Crystal; Space group; System; Method; Result
La-123; P4mm, #99; C atom occupying an O lattice site (site 3 of 4), 1 in 28; r2SCAN meta-GGA; density of states within about 0.4 eV of the Fermi level 0.390 states/eV per atom
AlAg3(001) surface; C2/c, #15; 7.0 Å film; HSE06 hybrid DFT; calculated band gap 0.00 eV
V2BaF12; P1, #1; two-dimensional (2D) nanosheet, 2 layers; HISS; calculated smallest direct gap 5.814 eV
γ-InSe; R3m; Be substituting for Se (site 1 of 2), 1 in 14; HLE16; "net spin moment of the cell 2 μB; largest spin moment on one atom 0.385 μB"